According to HSE, hexagonal MnNiGe (space group P6₃/mmc) (90° spin spiral) has a magnetic moment per atom of 0.00 μB/atom.

According to HSE, tetragonal Pb₂Sc₂O₅ (space group P4/mmm) has a cell volume per atom of 14.8 Å³ per atom.

According to r²SCAN+rVV10, monoclinic C₂H₈ZnN₂O₄Te₂ (space group P2₁/c) (at p = 8 GPa) has a lattice parameter a of 7.216 Å, a lattice parameter b of 9.411 Å, a c of 6.026 Å, a ρ of 3.714 g/cm3, an avg. NN distance rNN of 1.175 Å and a mean distance between the zinc site and the 6 closest atoms of 2.077 Å.

According to GGA-PBEsol, rhombohedral Li₇NbO₆ (space group R3) (biaxially strained by +2% in the (112̄0) plane) has a mh* (harmonic average over directions) of 1.252 m0, an energy difference ΔE with respect to the unstrained lattice of 3.602 meV/atom and a direction-averaged in-plane stress σip (positive for tension) of 3.513 GPa.

According to r²SCAN+rVV10, NbTiMoSe6 (space group P3m1) has a magnetic moment per atom of 0.10 μB/atom.

According to GGA-PBEsol, cubic KAlHfTiO₆ (space group F4̄3m) (remark: without LO-TO splitting) has a highest phonon wavenumber at q = 0 (without LO–TO splitting) of 880 cm⁻¹.

At the r²SCAN level, tetragonal InAl₄P₄As (space group I4̄) shows an elastic stiffness c13 of 62.39 GPa, an elastic stiffness c33 of 125.9 GPa, an elastic stiffness c44 of 61.20 GPa, a VRH Poisson's ratio of 0.263, a Vickers hardness predicted by an empirical model of 7.088 GPa and a longitudinal wave velocity of the polycrystalline aggregate of 6.753 km/s.

At the GGA-PBEsol level, HgV2O6 (space group Amm2) shows a calculated band-gap energy of 1.14 eV.

At the optPBE-vdW level, monoclinic C₄Cl₆Ge₂O₄Ru (space group P2₁/c) (at p = 3 GPa) (remark: doubtful) shows a mh* (harmonic average over directions) of 3.288 m0.

According to HSE, KLiCrO4 (space group I-4) has a ΔHf of -1.86 eV atom⁻¹.

At the r²SCAN level, hexagonal CeFe₂Mg₃ (space group P6/mmm) shows a calculated band-gap energy of 0.00 eV.

According to GGA-PBEsol, tetragonal Al₃Sc₂In₂N₇ (space group I4/mmm) has a mh* (harmonic average over directions) of 0.534 m0.

According to MACE-MPA-0 (machine-learned potential), monoclinic CuTa₂W₅ (space group Pm) (remark: without LO-TO splitting) has a highest phonon wavenumber at q = 0 (without LO–TO splitting) of 180 cm⁻¹.

According to DD-RSH-CAM, trigonal Ga₃Se₂S (space group P3m1) ((0001) biaxial strain, ε∥ = +1.5%, ε⊥ = 0) has a calculated lowest direct bandgap of 1.855 eV.

According to r²SCAN, MnBeZn2S4 (space group I-42m) has a max. atomic spin moment ms of 4.364 Bohr magnetons and a median of the optical transition energies of 6.956 eV.

At the rVV10 level, triclinic C₁₂H₁₆Cl₂AuN₄O₈ (space group P1̄) shows a bulk modulus B0 of 18 GPa.

At the LDA level, monoclinic In₃Al₂P₅ (space group C2/m) shows a near-Fermi-level density of states (DOS, window half-width ≈ 0.2 eV) of 0.466 states/eV per atom.

As measured, BeSe (zincblende, F-43m) at ambient pressure has a smallest direct gap of 5.5 eV (direct gap at zone centre). According to HISS, hexagonal beryllium selenide (space group P6₃/mmc) (at p = 6 GPa) has a calculated lowest direct bandgap of 3.830 eV and a mh* (harmonic average over directions) of 0.370 m0.

At the r²SCAN+D3(BJ) level, monoclinic CuSnO₂ (space group C2/m) shows a max. atomic spin moment ms of 0.621 Bohr magnetons.

According to GGA-PBEsol, orthorhombic Au₄CuGa (space group Cmmm) (remark: without LO-TO splitting) has a highest phonon wavenumber at q = 0 (without LO–TO splitting) of 182 cm⁻¹.

According to HSE, cubic Au₄ZnCdO₈ (space group F4̄3m) (remark: doubtful: the cells may be in different spin or electronic states, so their differences needn't come from the stated change) has a calculated band-gap energy of 0.00 eV.

At the HSE level, ferroelectric lithium metatantalate (space group R3c) shows a conduction-band effective mass of 0.95 m0.

According to PBE0, MnGaNO (space group Pca21) (remark: not the ground state) has a photon energy at which the absorption coefficient reaches 10 μm⁻¹ of 4.924 eV, an optical reflectance for 589 nm light of 12.96 %, a 589 nm extinction coefficient of 0.000, a refractive index n (λ = 193 nm) of 2.465 and a 193 nm extinction coefficient of 0.418.

At the rMS-RPBEl level, rhombohedral SnPbAs₂ (space group R3m) shows a near-Fermi-level density of states (DOS, window half-width ≈ 0.2 eV) of 0.454 states/eV per atom and a ⟨vF⟩ of 7.896 10⁵ m/s.